First-principles data

[r²SCAN with spin-orbit coupling] LiBTe₂ (space group I4̄2d): Rashba coefficient of the conduction edge in r2SCAN = 0.01 eV Å, valley splitting of the valence edge in r2SCAN = 0.000 meV
[r²SCAN with spin-orbit coupling] Cs₃Tl(TeO₃)₂ (space group Cm): Rashba coefficient of the conduction edge in r2SCAN = 0.52 eV Å, share of the conduction edge's spins on one axis in r2SCAN = 99 %, overall share of the conduction edge's spins on one axis in r2SCAN = 95 %, valley splitting of the valence edge in r2SCAN = 0.000 meV
[r²SCAN with spin-orbit coupling] SrZnSiTe₄ (space group I222): Rashba coefficient of the conduction edge in r2SCAN = 0.20 eV Å, share of the conduction edge's spins on one axis in r2SCAN = 70 %, overall share of the conduction edge's spins on one axis in r2SCAN = 70 %, valley splitting of the valence edge in r2SCAN = 0.000 meV
[r²SCAN with spin-orbit coupling] HgZn₂S₃ (space group Cmc2₁): Rashba coefficient of the conduction edge in r2SCAN = 0.02 eV Å, valley splitting of the valence edge in r2SCAN = 0.000 meV
[r²SCAN with spin-orbit coupling] CdAs₂ (space group I4₁22): Rashba coefficient of the conduction edge in r2SCAN = 0.11 eV Å, share of the conduction edge's spins on one axis in r2SCAN = 85 %, overall share of the conduction edge's spins on one axis in r2SCAN = 85 %, valley splitting of the valence edge in r2SCAN = 0.000 meV